First-principles data

Q: What does r2SCAN meta-GGA give for Sr₇Ag₂₄CuF₄₈ (Pm, monoclinic)?
A: The volume is 16.1 A^3/atom.

Task: estimate the r2SCAN meta-GGA result for Zr₆Sn₂C₅ (P-3m1, trigonal).
Answer: volume 15.6 A^3/atom